DFT results

Q: What does PET-OMat-S (machine-learned potential) give for the (100) surface of CeCoGe3 (I4mm) (6.4 Å film)?
A: The surface energy γ is 1.0 J m⁻².

Task: estimate the r2SCAN result for a (11-20)-oriented surface of rhombohedral YHfN2 (No. 166) (thickness t = 4.9 Å).
Answer: average nearest-neighbor distance ⟨dNN⟩ 2.237 Å, slab thickness d between the centres of the outermost atoms 3.486 Å and shortest interatomic contact 2.164 Å

Q: What does r2SCAN+SOC give for V4AlC2 (Cmcm)?
A: The mean density of states in a window of roughly ±0.4 eV centred on EF is 0.593 states/eV per atom.

Q: What does PBEsol give for K on the Hf site (KHf) in tetragonal HfSiO4 (No. 141) (substitution level 1/8)?
A: The net spin magnetic moment per cell is 2.983 Bohr magnetons and the largest on-site spin moment is 0.152 Bohr magnetons.

Task: estimate the r2SCAN+D3(BJ) result for an atomically thin sheet of trigonal InSiTe3 (No. 162) (layer number N = 1).
Answer: VBM depth below vacuum 5.5 eV

Task: estimate the r2SCAN+rVV10 result for tetragonal Sr4BiP2 (No. 122).
Answer: mean density of states in a window of roughly ±0.4 eV centred on EF 0.726 states/eV per atom

Q: What does r2SCAN give for tetragonal NbMoIr4Al2 (No. 123)?
A: The a-axis lattice constant is 4.051 Å, the lattice parameter c is 7.010 Å, the theoretical density is 14.61 g/cc, the average nearest-neighbor distance ⟨dNN⟩ is 2.630 Å and the average distance d_avg from Nb to the 12 nearest atoms is 2.809 Å.

Q: What does PBEsol give for a (11-20)-oriented surface of rhombohedral NiAgAl3 (No. 160) (thickness t = 7.1 Å) (remark: doubtful)?
A: The mean density of states in a window of roughly ±0.2 eV centred on EF is 0.512 states/eV per atom.

Task: estimate the r2SCAN+rVV10 result for neutral B in an interstitial position (B_i) in monoclinic Zr5NbC6 (No. 12) (calculated in a cell of 36 atoms).
Answer: mean density of states in a window of roughly ±0.4 eV centred on EF 0.209 states/eV per atom

Task: estimate the MS1 result for I on the Te site (ITe) (next to 2 Bi, 3 In and 1 Sb) in monoclinic In2BiSbTe4 (No. 10) (substitution level 1/16).
Answer: calculated HOMO-LUMO gap 0.000 eV

Task: estimate the vdW-DF result for orthorhombic Sr3SiS (No. 74).
Answer: enthalpy of formation -1.2 eV atom⁻¹

Task: estimate the r2SCAN result for a slab cut parallel to the (0001) plane of Fe2Al (parent-cubic {111} orientation, thickness of about 10 Å, with replacement of the outermost iron by chromium).
Answer: work function φ 3.6 eV

Q: What does HSE06 give for Pd on the Ni site (PdNi) (5-fold site) in orthorhombic SrNi2Ga2 (No. 67) (substitution level 1/12)?
A: The mean density of states in a window of roughly ±0.4 eV centred on EF is 0.430 states/eV per atom.

Q: What does HSE06 give for a (10-10)-oriented surface of trigonal Pb6Se5Te (No. 164) (thickness t = 3.8 Å)?
A: The calculated min. direct gap is 1.328 eV.

Task: estimate the PET-OMat-S (machine-learned potential) result for rhombohedral RuNi2Cu2 (No. 166).
Answer: V/N 12 Å^3/atom

Task: estimate the rVV10 result for an atomically thin sheet of monoclinic TiSnS3Se (No. 8) (layer number N = 1).
Answer: enthalpy of formation -0.7 eV atom⁻¹